Simulation summary

Q: What does r²SCAN give for BaNi2As4 in Immm?
A: The average Bader volume per Ba atom is 26.9 Å3, the average Bader volume per Ni atom is 14.8 Å3 and the average Bader volume per As atom is 22.7 Å3.

Q: What does r²SCAN give for Ta2FePtSn2 in I-42d?
A: The in-plane (ab) electron effective mass is 0.35 mₑ and the m<sub>e</sub>* along c is 0.38 mₑ.

Task: estimate the r²SCAN result for TiAu<sub>2</sub>Zn<sub>6</sub> in C2/m, no. 12.
Answer: Ti 3d PDOS per atom integrated over occupied states 3.3, normalized first moment of the occupied Ti 3d projected density of states about E<sub>F</sub> -1.78 eV, Au 5d PDOS per atom integrated over occupied states 9.7, normalized first moment of the occupied Au 5d projected density of states about E<sub>F</sub> -5.55 eV, Zn 3d PDOS per atom integrated over occupied states 10 and normalized first moment of the occupied Zn 3d projected density of states about E<sub>F</sub> -7.90 eV

Task: estimate the r²SCAN result for Y<sub>3</sub>Cu<sub>5</sub> in Cmcm, no. 63.
Answer: Y 4d partial density of states at the Fermi level per eV per Y atom 1.01 and Cu 3d partial density of states at the Fermi level per eV per Cu atom 0.073

Q: What does HSE06 give for Rb<sub>4</sub>IrO<sub>5</sub> in I4, no. 79?
A: The computed band gap E<sub>g</sub> is 2.40 eV.

Task: estimate the r²SCAN result for ThOs<sub>2</sub>Si<sub>2</sub> in I4/mmm, no. 139.
Answer: first-neighbor distance r(Os–Si) 2.40 Å and first-neighbor distance r(Th–Os) 3.23 Å

Task: estimate the r²SCAN result for WCr<sub>4</sub>Al in F-43m, no. 216 (remark: metallic, and in good metals electrons carry most of the heat).
Answer: K/μ 2.22, P-wave velocity V<sub>P</sub> 6.62 km/s, transverse acoustic velocity 3.51 km/s, v<sub>m</sub> 3.92 km/s, Debye temp. 501 K and κ<sub>L</sub>,min 1.4 W m-1 K-1

Task: estimate the r2SCAN+rVV10 result for C<sub>17</sub>H<sub>13</sub>F<sub>4</sub>NOS in P-1, no. 2.
Answer: N 2p PDOS per atom integrated over occupied states 3.2, centre of gravity of the occupied N 2p states with respect to the top of the valence band -5.18 eV, S 3p PDOS per atom integrated over occupied states 3.9, centre of gravity of the occupied S 3p states with respect to the top of the valence band -3.01 eV, F 2p PDOS per atom integrated over occupied states 5.1 and centre of gravity of the occupied F 2p states with respect to the top of the valence band -6.58 eV